Simulation summary

## initially bare α-Al2O3(1-102), after replacing 0.8 O per nm² by S, reaction O(surface) + 1/2 S2(g) → S(surface) + 1/2 O2(g), 1.22 nm² cell
r2SCAN+rVV10 results
remark: not checked against measurements
ΔEr averaged over coverage from 0 to this value: 2.30 eV

## w-aluminium nitride, Ir incorporated on the Al sublattice, charge +1, spin 1/2, about C1 symmetry, nucleus: N with 3 Al at 1.87 to 1.92 Å and 1 Ir at 1.97 Å, 1.97 Å from the atom with the most spin
r2SCAN on HSE06 geometries results
atomic spin population (Voronoi partitioning): 0.115 electrons

## pristine GaN(101̄0), C atom (in C6O5W; bonded to O and W, and to N of the surface) of reacted W(CO)6 (split into C6O5W (on Ga and N) and O (on Ga)), areal coverage of 1.01 per square nanometer
r2SCAN+rVV10 results
remark: other products may be lower
length of the C–O bond: 1.27 Å
length of the C–W bond: 2.24 Å
C(adsorbate)-N(surface) bond distance: 1.41 Å
vertical offset Δz from the highest non-H atom of the pre-adsorption surface: 1.3 Å

## CH₃ adsorbed on (110)-oriented, Al/Rh-terminated RhAl after prior adsorption of 8.9 C atoms per nm², surface cell area 1.01 nm²
rev-vdW-DF2 results
remark: this method missed its lab check on clean surfaces; the surface itself rearranges; the layer rearranges into a lower form than its reference; the layer has a lower arrangement that the search missed; may include a further rebuilding of the surface; the layer is metastable
Ead (negative = bound): -2.82 eV

## hexagonal boron nitride, O–Si defect pair (O_N–Si_B), at the experimental lattice constants, +1 charge state, spin-1/2, near-Cs symmetry
HSE06 results
N↑ − N↓ summed over all B atoms: 0.08 electrons
N↑ − N↓ summed over all N atoms: 0.27 electrons
N↑ − N↓ summed over all O atoms: 0.07 electrons
N↑ − N↓ summed over all Si atoms: 0.58 electrons

## aqueous conversion of [Pb(C6H5O2)(H2O)2]⁺ (distorted seesaw, singlet, ligand bound by 1 phenolic O and 1 phenolic OH, protonated at coordinated phenolic O) to [Pb(C6H5O2)(H2O)3]⁺ (seesaw, singlet, ligand bound by 1 phenolic O, protonated at phenolic O), balanced by liquid water; ligand, in any protonation state: catecholate
r2SCAN-D4/SMD//B3LYP-D4 with no outer waters results
remark: not checked against measurements
standard Gibbs free energy change at 25 °C: 13.4 kJ/mol

## amorphous SiO₂ with a surface OH density of 4.1 nm⁻², reaction O-H* + O-Pd(hfac)* → (O)2Pd* + Hhfac (later ligand exchange; following O-H* + Pd(hfac)2 → O-Pd(hfac)* + Hhfac; the grafted Pd is bonded to one O and one OH of the surface), 1.45 nm² supercell
r2SCAN+rVV10 results
remark: one patch of a glass that a learned potential made
saddle-point distance R(H···O) of the bond formed in the reaction: 1.06 Å
saddle-point distance R(Pd···O) of the bond formed in the reaction: 2.00 Å
saddle-point distance R(O···H) of the bond broken in the reaction: 1.56 Å
transition-state Pd-O bond length, shorter of the two bonds broken: 2.01 Å
interatomic Pd-O distance at the TS for the longer of two bonds that break: 2.02 Å
lower bound on the imaginary frequency of the transition state: 442 cm⁻¹

## Ge(111) with one H bonded to every outermost Ge atom, etch step (*Ge)SiCl3 + H(g) → *Ge• + SiHCl3(g) (H• breaking the last Si-Ge back bond, from the Si side), 1.25 nm² surface cell
r2SCAN+rVV10 results
remark: not checked against measurements
reaction energy at infinite separation of both reactants and products: -1.04 eV
energy of reaction from the isolated reactants to the adsorbed products, without desorption: -1.35 eV
product desorption energy: 0.31 eV

## 4H-carborundum, B–Mg defect pair (B_Si–Mg_Si), 4H polytype, charge 0, spin 3/2, on the quasi-cubic site of Si and the quasi-cubic site of Si, about C1 symmetry, nucleus: C with 3 Si at 1.85 to 1.87 Å and 1 Mg at 2.12 Å, 3.52 Å from the atom with the most spin, mean of 2 alike
PBEsol on HSE06 geometries results
remark: the ground state is unsure
isotropic ¹³C hyperfine coupling constant: 7.39 MHz
axial component b of the carbon-13 hyperfine tensor (A∥ = a + 2b): 9.28 MHz
atomic spin population (Voronoi partitioning): 0.323 electrons

## m-zirconium(IV) oxide, C interstitial, net spin moment: 1 μB for charge +1, 0 μB for charge 0
DD-r2SCAN + one-dimensional multiphonon theory with HSE06 coupling results
remark: one charge is never the lowest (negative U); near or past the s-wave limit, so it only shows fast capture; such values missed their lab check badly, and real capture can be far faster
electron capture cross section by direct multiphonon emission at 300 K for the defect in charge state +1: 5.6e-15 cm²

## initially bare TiN(100), after adding 8.4 O per nm², one impact of a neutral 25 eV Ar atom, incident along the normal, aimed at a point 0.1 Å from the highest Ti atom, on a line that passes 0.10 Å from Ti at the top and 1.90 Å from O 0.2 Å above the top, slab at 0 K, depths below the host's highest atom, negative above it
r2SCAN molecular dynamics results
remark: one trajectory, not a mean
depth z of the projectile 1.2 fs into the simulation: -4.26 Å
depth z of the projectile 7.1 fs into the simulation: -3.61 Å
depth z of the projectile 13 fs into the simulation: -2.96 Å
depth z of the projectile 18.9 fs into the simulation: -2.31 Å
depth z of the projectile 24.9 fs into the simulation: -1.70 Å
depth z of the projectile 28.7 fs into the simulation: -1.41 Å

## amorphous InGaZnO4 (cooled at 3 K/ps), Ga atom (bonded to 4 O; 3.79 Å from the defect) at interstitial H (charge +1; as a hydroxyl; nearest metals Ga at 2.5 Å, In at 2.7 Å, Ga at 2.9 Å, In at 3.1 Å and Zn at 3.1 Å)
r2SCAN results
remark: not checked against measurements; a learned potential made the glass; without the cell's charged background, about 0.2 eV higher per unit of positive charge; with the core hole its sign may differ
initial-state gallium 1s core-electron binding energy minus its mean value in the film without defects: 0.04 eV
Ga 1s BE shift (initial state only, same atom, defective minus pristine): 0.13 eV

## (0001)-oriented β-Si₃N₄ covered by OH and NH species at respective areal densities of 6.0 and 6.0 per nm², etch step (*N)2(*NH)Si(OH) + HF(g) + NH3(g) → (*N)2SiF(OH)···*NH2 + NH3(g) (HF adding across the Si-N back bond (to *NH), with NH3 as the proton's relay), 1.50 nm² surface cell
rev-vdW-DF2//r2SCAN+rVV10 results
remark: not checked against measurements; the surface is metastable, as it has a lower form
energy of reaction for infinitely separated reactants and products: 0.40 eV
ΔE_rxn from isolated reactants to adsorbed products (before desorption): -0.28 eV
desorption energy of the gas-phase product: 0.68 eV

## bare (100)-oriented copper surface, Cl atom (bonded to Si, and to Cu of the surface) of intact adsorbed SiMe3Cl, areal coverage of 0.99 per square nanometer
PBEsol ΔSCF on r2SCAN+rVV10 geometries results
remark: not checked against measurements
core-level Cl 2p3/2 binding-energy shift (relative to Cl bonded to Si in gaseous SiMe3Cl, after adding the adsorbate-free surface's work function): -0.84 eV

## V_As–F complex near the interface of Al₂O₃ with As-terminated GaAs(001), 0.7 Å below the upper Al₂O₃/As-terminated GaAs(001) interface (interface 1), in the GaAs
TASK results
remark: one site in one model; one charge is only metastable; its depth differs with its charge; the same calculation in HSE06 missed its lab check
defect transition level (+2/0) above EV of GaAs: -0.45 eV
defect transition level (+1/0) above EV of GaAs: -1.29 eV

## bare rutile GeO2(110), ordered monolayer of the carboxylic acid C5H10O2 (R-COOH → RCOO* + H*, R = butyl, H* on a surface anion), 4.2 molecules per nm², 3 per cell
rev-vdW-DF2 results
remark: this kind of calculation missed its lab check; sensitive to the slab's thickness; such tilts were far too large; protons moved, so the layer isn't quite the equation's product
average tail tilt angle from the surface normal: 56.7 degrees

## polar orthorhombic (Pca21) HfO2 with Y on 12.5% of the cation sites and compensating vacancies on 3.12% of the O sites, (001) film at 0% biaxial strain, one quasi-random Hf28Y4O62 cell, uniform polarization reversal with oxygen crossing the cation planes, through Pbcm
r2SCAN+rVV10 results
mean anion displacement between the two polarization states, relative to the cations: 0.757 Å
path-averaged effective charge of an anion: -2.02 e

## gas-phase dissociation ZnH(NHtBu) → ZnH + NHtBu
CCSD(T)//ωB97X-D3(BJ) results
remark: not checked against measurements
bond dissociation energy D_0: 3.61 eV

## HfZrO4 (Pc), Ta on Hf's site, net spin 1 μB at charge 0 and 2 μB at charge -1
r2SCAN results
offset ΔQ of the potential energy curve minima for charge states 0 and -1: 1.40 amu^½ Å
maximum atomic displacement between charge states 0 and -1: 0.15 Å

## bare (111)-oriented iridium surface, surface Ir atom (bonded to 9 Ir, and to N of the adsorbate; 0.2 Å above the adsorbate-free surface's top heavy atom) beside reacted Co(CO)3(NO) (split into C2CoNO3 (on Ir) and CO (on Ir)), areal coverage of 0.98 per square nanometer
r2SCAN+rVV10 results
remark: other products may be lower
length of the shortest iridium–iridium bond: 2.67 Å
longest Ir–Ir bond: 2.84 Å
Ir(surface)-N(adsorbate) bond distance: 1.99 Å

## a-In–Ga–Zn–O with cation ratio In:Ga:Zn = 4:1:1, O atom (bonded to 3 In and 1 Ga; 2.87 Å from the defect) at an O vacancy holding one H (charge +1; as H on metal; the missing O was bonded to 2 In, 1 Ga and 1 Zn; nearest metals Ga at 1.9 Å, In at 2.3 Å, Zn at 2.5 Å, In at 2.7 Å and In at 3.9 Å)
LAK on r2SCAN geometries results
remark: such values missed their lab check; a learned potential made the glass
¹⁷O quadrupole coupling constant (C_Q): -5.37 MHz

## thermal atomic layer deposition of MoSi₂ on the Si-terminated (101̄1) surface of hexagonal MoSi₂ using sequential Mo(PF₃)₆, SiH₄ and H₂ pulses, doses: 10 Pa for 2 s then 100 Pa for 10 s then 100 Pa for 10 s, with 5 s purges
a mean-field microkinetic model on optB88-vdW//rev-vdW-DF2 (worse than guessing on published processes) results
remark: this model missed its lab check; no growth of MoSi2; that may be false, as this functional puts deposition too far uphill
net growth per cycle of molybdenum at a deposition temperature of 100 °C: 0.00 atoms/nm²
net growth per cycle of silicon at a deposition temperature of 100 °C: 0.00 atoms/nm²
net growth per cycle of molybdenum at a deposition temperature of 200 °C: 0.00 atoms/nm²
net growth per cycle of silicon at a deposition temperature of 200 °C: 0.00 atoms/nm²
net growth per cycle of molybdenum at a deposition temperature of 300 °C: 0.00 atoms/nm²
net growth per cycle of silicon at a deposition temperature of 300 °C: 0.00 atoms/nm²

## amorphous gallium-zinc oxide (5:1 Ga:Zn), Ga atom (bonded to 4 O; 3.69 Å from the defect) at interstitial H (charge +1; as a hydroxyl; nearest metals Ga at 2.4 Å, Ga at 2.5 Å, Ga at 2.9 Å, Ga at 3.1 Å and Zn at 3.3 Å)
HSE06 on r2SCAN geometries results
remark: such values missed their lab check; a learned potential made the glass
quadrupole interaction constant C_Q of the ⁷¹Ga nucleus: -19.8 MHz

## Ga on Si's site near the interface of amorphous SiO2 on amorphous InGaZnO4, 0.3 Å into the amorphous SiO2 from interface 2, at a site bonded to 4 O
TASK results
remark: one site in one model; shallow levels aren't counted
charge state stable throughout the band gap of amorphous InGaZnO₄: -1 e

## rhombohedral perovskite lanthanum aluminium oxide, Hf–H defect pair (Hf_Al–Hᵢ), in the q = 0 charge state
r2SCAN results
remark: such values missed their lab check, which had only other elements
La 3d ΔBE (initial state, defective minus perfect crystal, 2-atom average at 2.6 Å from the defect center): -0.26 eV
Al 2p ΔBE (initial state, defective minus perfect crystal, 2-atom average at 3.2 Å from the defect center): -0.09 eV
La 3d ΔBE (initial state, defective minus perfect crystal, 2-atom average at 3.6 Å from the defect center): -0.30 eV

## adsorbate-free Si(100)-p(2×2) with tilted Si–Si dimers, etch step CF3I(g) → CF3 (on 1 Si) + I (on 1 Si) (CF3I breaking its C-I bond), 1.18 nm² surface cell
HSE06-D3(BJ)//r2SCAN+rVV10 results
remark: not checked against measurements
E(TS) − E(adsorbed reactants): 0.37 eV
saddle-point energy relative to the separated-reactant asymptote: -0.34 eV
reverse barrier: 3.09 eV

## dangling bond on a Ga atom bonded to three As, with F added, near the interface of HfO₂ on GaAs(110), in GaAs, 0.9 Å from interface 2 (lower (110) face of GaAs, against HfO₂)
HSE06 results
remark: one site in one model; the passivant also bonds to other atoms
integrated spin density in charge state 0: 0.00 μB
shortest bond distance from the F atom, to a neighbouring Ga, charge state 0: 1.866 Å
IAO atomic charge of F for the defect in charge state 0: -0.54 e

## thermal ALD of ScSi on Sc/Si-terminated ScSi(010) (axes c < a < b) from Sc(Me-amd)Cp2, then SiCl4, then H2, doses: 10 Pa for 2 s then 100 Pa for 10 s then 100 Pa for 10 s, with 5 s purges, Me-amd: N,N'-dimethylacetamidinate
a mean-field microkinetic model on r2SCAN+rVV10//rev-vdW-DF2 (worse than guessing on published processes) results
remark: this model missed its lab check; the model has no silicide that is richer in Si; the precursor already loosens a ligand as it lands; the model has no sink for the precursor's carbon, so any that stays limits growth; some by-products' volatility is assumed; saturation is unsure, as dense layers rebuild the surface; no growth of ScSi, with solid ScN favoured; that may be false, as this functional puts deposition too far uphill
net growth per cycle of scandium at a deposition temperature of 300 °C: 0.00 atoms/nm²
net growth per cycle of scandium at a deposition temperature of 400 °C: 0.00 atoms/nm²

## aqueous Si(OSiH₃)(OH)₂-OH + H₃PO₄ + H₃O⁺ reaction (Si–O cleavage, SiO₂ cluster model), 3 extra explicit water molecules, etchant 1 M with components pre-complexed, second non-lowest alternative, associative route
r2SCAN-D4/SMD//B3LYP-D4 results
remark: this method missed its lab check
Gibbs energy of activation at 25 °C taken as the largest increase from the reactants or any preceding minimum: 65.5 kJ/mol

## hydroxylated monoclinic HfO₂(1̄11) surface bearing 2.3 terminal OH and 2.3 bridging OH per nm², reaction O-H* + InCp → O-In* + CpH (first ligand exchange), 1.31 nm² supercell
r2SCAN+rVV10 results
vibrational zero-point contribution to the adsorption energy ΔE_ads in the pre-reaction complex: 0.03 eV

## reaction Rh(acac)(cod)(g) + 67/2 O3(g) → Rh(s) + 13 CO2(g) + 67/2 O2(g) + 19/2 H2O(g), acac: acetylacetonate, cod: 1,5-cyclooctadiene
r2SCAN+rVV10//rev-vdW-DF2 results
remark: this method missed its lab check, putting depositions too far uphill
ΔEel for the reaction: -128.61 eV
free energy of reaction, ΔGr, at 200 °C and a partial pressure of 1 bar for each gas: -143.23 eV
free energy of reaction, ΔGr, at 300 °C and a partial pressure of 1 bar for each gas: -146.38 eV
free energy of reaction, ΔGr, at 400 °C and a partial pressure of 1 bar for each gas: -149.45 eV

## normal spinel magnesium aluminium oxide, W interstitial
r2SCAN results
d_min(W–O), q = -2: 2.00 Å